Calculated properties

Task: estimate the DFT (PBEsol) result for NbHfSi2O8 in P2, monoclinic (remark: doubtful: it includes the strain energy of another functional's geometry).
Answer: ΔHf -2.7 eV per atom

Q: What does DFT (PBE) give for Zr2Mn3Fe9As7 in P-6?
A: The ΔHf is -0.3 eV per atom.

Q: What does DFT (PBEsol) give for silicon(IV) selenide (SiSe2) in P42/mnm, tetragonal?
A: The ΔHf is -0.1 eV per atom.
When SiSe2 (phase not stated) is measured, the formation enthalpy is -177.6 kJ/mol (single crystal, 298.15 K, fluorine combustion calorimetry).

Task: estimate the DFT (PBE) result for SmCr2GaC in Cmcm.
Answer: ΔHf -0.1 eV per atom

Task: estimate the DFT (PBE) result for LiF in Fm-3m.
Answer: ΔHf -3.0 eV per atom
Experiment gives it a formation enthalpy of -616 kJ/mol (298 K).

Task: estimate the WC result for Cd4S2TeSe in Amm2, orthorhombic (remark: doubtful: it includes the strain energy of another functional's geometry).
Answer: ΔHf -0.5 eV per atom

Q: What does DFT (PBEsol) give for LaYO3 in P3m1 (remark: doubtful: it includes the strain energy of another functional's geometry)?
A: The ΔHf is -3.6 eV per atom.

Task: estimate the BLYP result for VTaO5 in Pm, monoclinic (remark: doubtful: it includes the strain energy of another functional's geometry).
Answer: ΔHf -2.7 eV per atom